## HgCdZn₂TeSe₃ in Pm
LDA results
remark: doubtful: it includes the strain energy of another functional's geometry
E_f: -0.34 eV/atom

## Ga₂Al₄P₅As in Cm, +1% biaxial strain in the (001) plane
HSE06@PBE results
computed energy band gap: 2.12 eV